Computed values

formula & case & theory & remark & result \\
\hline
AlMe3 adsorbed on amorphous Al2O3 with 7.2 F per nm² & coverage 0.90 per nm², intact & r2SCAN+rVV10 & partly dissociated, with a bond stretched by over 18%; one small patch, and a learned potential made the glass; the surface is metastable, as it has a lower form; at best metastable, as a reacted form is lower in r2SCAN+rVV10; a bond of the surface opens & distortion energy of the surface on adsorption 1.88 eV; adsorbate contribution to the deformation energy 2.92 eV; adsorbate-surface interaction energy E_int at the adsorbed geometry -6.26 eV; nonlocal vdW term of the adsorption energy -0.24 eV \\
CF3COOH adsorbate on the (0001) surface of α-quartz SiO2 with a geminal silanol coverage of 9.7 per nm² & coverage 0.70 per nm², intact & r2SCAN+rVV10 & - & distortion energy of the surface on adsorption 0.27 eV; adsorbate contribution to the deformation energy 0.08 eV; adsorbate-surface interaction energy E_int at the adsorbed geometry -0.99 eV; nonlocal vdW term of the adsorption energy -0.20 eV \\
SiH(NMe2)3 adsorbed on chlorinated monoclinic HfO2(-111), with 2.3 terminal Cl and 6.9 bridging Cl per nm² & coverage 0.76 per nm², intact & r2SCAN+rVV10 & - & distortion energy of the surface on adsorption 0.02 eV; adsorbate contribution to the deformation energy 0.04 eV; adsorbate-surface interaction energy E_int at the adsorbed geometry -0.71 eV; nonlocal vdW term of the adsorption energy -0.51 eV \\
NF3 adsorbed on H-terminated Si(100)-(2×1) with one H per dimer atom & coverage 0.85 per nm², intact & r2SCAN+rVV10 & at best metastable, as a reacted form is lower in r2SCAN+rVV10 & distortion energy of the surface on adsorption 0.00 eV; adsorbate contribution to the deformation energy 0.00 eV; adsorbate-surface interaction energy E_int at the adsorbed geometry -0.17 eV; nonlocal vdW term of the adsorption energy -0.13 eV; ΔE_ZPE on adsorption 0.01 eV; highest harmonic vibrational frequency of the adsorbate 1037 cm-1 \\
clean beta-phase Si3N4(0001) substrate after ZrCl4 adsorption & coverage 0.67 per nm², intact & r2SCAN+rVV10 & the surface is metastable, as it has a lower form & distortion energy of the surface on adsorption 3.09 eV; adsorbate contribution to the deformation energy 4.51 eV; adsorbate-surface interaction energy E_int at the adsorbed geometry -13.48 eV; nonlocal vdW term of the adsorption energy -0.65 eV; ΔE_ZPE on adsorption 0.07 eV; highest harmonic vibrational frequency of the adsorbate 538 cm-1 \\
WCl5 adsorption complex on fully NH-terminated TiN(111), the NH sitting in the following N layer positions & coverage 1.08 per nm², intact & r2SCAN+rVV10 & an idealized termination & distortion energy of the surface on adsorption 0.09 eV; adsorbate contribution to the deformation energy 0.30 eV; adsorbate-surface interaction energy E_int at the adsorbed geometry -2.19 eV; nonlocal vdW term of the adsorption energy -0.49 eV; ΔE_ZPE on adsorption 0.00 eV; highest harmonic vibrational frequency of the adsorbate 425 cm-1 \\
CHF3 on the clean rutile TiO2(110) surface & coverage 0.87 per nm², intact & r2SCAN+rVV10 & - & distortion energy of the surface on adsorption 0.06 eV; adsorbate contribution to the deformation energy 0.03 eV; adsorbate-surface interaction energy E_int at the adsorbed geometry -0.76 eV; nonlocal vdW term of the adsorption energy -0.25 eV; ΔE_ZPE on adsorption 0.03 eV; highest harmonic vibrational frequency of the adsorbate 3157 cm-1 \\
benzotriazole adsorbed on 4H-SiC(0001), with one OH on each top Si atom & coverage 1.02 per nm², intact & r2SCAN+rVV10 & an idealized termination & distortion energy of the surface on adsorption 0.21 eV; adsorbate contribution to the deformation energy 0.06 eV; adsorbate-surface interaction energy E_int at the adsorbed geometry -0.96 eV; nonlocal vdW term of the adsorption energy -0.38 eV \\
SiMe3(OMe) adsorbed on Si0.5Ge0.5(100)-(2×1), with one H on each dimer atom & coverage 0.82 per nm², intact & r2SCAN+rVV10 & one random arrangement of the alloy & distortion energy of the surface on adsorption 0.02 eV; adsorbate contribution to the deformation energy 0.01 eV; adsorbate-surface interaction energy E_int at the adsorbed geometry -0.41 eV; nonlocal vdW term of the adsorption energy -0.31 eV \\